DFT results

rhombohedral SnSc$_{2}$Te$_{4}$ (R$\bar{3}$m) by LDA → electron effective mass m* 0.97 mₑ
tetragonal Cs$_{2}$BaH$_{4}$ (I4/mmm) by OFR2 → electron effective mass m* 0.75 mₑ